[WC] Sc3Au2In in #123: density of states within about 0.2 eV of the Fermi level = 0.776 states/eV per atom
[rSCAN] PSO in #139: density of states within about 0.2 eV of the Fermi level = 0.112 states/eV per atom